DFT results

When the pre-reactive complex for the protonolysis reaction TiCl4 + N2H4 → Ti(NH2NH)Cl3 + HCl in the gas phase (singlet) is calculated with r²SCAN-D4//ωB97X-D3(BJ) (remark: not checked against measurements), the H(298 K) − ΣH(free reactants, 298 K) is -73.5 kJ/mol.
We ran r²SCAN-D4/SMD//B3LYP-D4 on the aqueous reaction Si(NH2)2F-NH2 + F⁻ (Si–N cleavage, SiN_x cluster model) (3 further explicit waters, etchant at 1 mol/L, associative path) (remark: this method missed its lab check) and found that its ΔG(TS3, Si–F formation) vs. separated reactants at 25 °C is 65.9 kJ/mol, its Gibbs free energy of the fourth intermediate (adduct) relative to the separated reactants at 25 °C is 23.8 kJ/mol, its Gibbs free energy of the fourth transition state (Si-N bond cleavage) relative to the separated reactants at 25 °C is 30.7 kJ/mol and its relative free energy of the product complex (PC) at 25 °C, with the sum of the isolated reactants set to zero is -35.0 kJ/mol.
When the reaction RuCpEt(CO)2 → Ru(C5H5)Et(CO)* + CO* (RuCpEt(CO)2 = dicarbonyl(cyclopentadienyl)(ethyl)ruthenium) at a full inhibitor layer of acetic acid (bound by AcOH → C2H3O2* + ½ H2; 7.6 per nm²), less one molecule per cell, on bare Ru(0001) (1.57 nm² cell) is calculated with optB88-vdW//r²SCAN+rVV10 (remark: not checked against measurements; a structure isn't fully relaxed; from a constrained structure, not a true saddle), the transition-state energy relative to the separated reactants is 1.93 eV, the barrier height measured from the adsorbed state is 2.57 eV and the change in transition-state energy on inhibition, inhibited minus uninhibited, most favourable site on each surface is 4.49 eV.
When the Si_Ga–H_i pair in CuAu-type In0.5Ga0.5As (In and Ga in alternate (001) planes (the real alloy is mostly random), charge 0, Cs symmetry, local vibrational mode: the highest of 5, mainly a stretch of Si-H) is calculated with HSE06 at r²SCAN's lattice, the ω_harm (64-site cell, 1 k-point) is 1947 cm^-1.
We ran r²SCAN-D4//ωB97X-D3(BJ) on the gas-phase dissociative electron attachment e⁻ + Al(iBu)Cl2 → Al(iBu)Cl + Cl⁻ (remark: not checked against measurements) and found that its thermochemical reaction threshold ΔE(0 K) is 1.44 eV.
When an isolated pair of neutral Se and Hg atoms (lowest electronic state found, relative to the separate atoms) is calculated with scalar-relativistic MP2 (remark: not checked against measurements), the interaction energy ΔE_int at 1.1 Å is 141.6 eV, the interaction energy ΔE_int at 1.2 Å is 89.29 eV, the interaction energy ΔE_int at 1.3 Å is 56.70 eV, the interaction energy ΔE_int at 1.4 Å is 36.03 eV, the interaction energy ΔE_int at 1.5 Å is 22.72 eV and the interaction energy ΔE_int at 1.6 Å is 14.08 eV.
We ran r²SCAN-D4//ωB97X-D3(BJ) on the gas-phase DEA reaction ZrO(OH) + e⁻ → Zr(OH) + O⁻ (remark: not checked against measurements) and found that its thermochemical reaction threshold ΔE(0 K) is 6.45 eV.
We ran r²SCAN on a dangling bond on a Si atom back-bonded to three Si atoms, with H added, near the interface between Al2O3 and Si(001) (0.9 Å into the Si from interface 1, the upper (001) face of Si against Al2O3) (remark: one site in one model; a lower structure may be missing; the same calculation in HSE06 missed its lab check) and found that its binding energy (positive = bound) relative to interstitial H located 7.9 Å into the Si, with the Fermi level at the Si valence band maximum is 1.91 eV, its H binding energy referenced to an interstitial site 7.9 Å inside the Si (Fermi level at the center of the Si bandgap, positive if favorable) is 2.29 eV and its energy gained on trapping H from an interstitial site 7.9 Å deep in the Si with EF at the bottom of the Si conduction band is 1.88 eV.